- gas-phase dissociative ionization e⁻ + ZnMe2(NHMe2) → ZnMe2⁺ + HNMe2 + 2 e⁻: r2SCAN-D4//ωB97X-D3(BJ) (remark: not checked against measurements) minimum energy thermochemically required for the reaction at 0 K 9.16 eV